Simulation summary

When Hf3ZrO8 [Amm2] (+1% uniaxial strain along [001]) is calculated with HSE06@PBE, the computed smallest direct gap is 6.535 eV.